ScYAlN$_{3}$ [I4mm, tetragonal]
functional: SevenNet-0 (machine-learned potential)
remark: without LO-TO splitting
ω$_{max}$(Γ): 708 cm-1